Simulation summary

Calculations on Cd substituting for Al (next to 1 Al) in Ca5Al4 (C2/m) (1 in 16) with SG4 yield a near-Fermi-level density of states (DOS, window half-width ≈ 0.4 eV) of 0.753 states/eV per atom.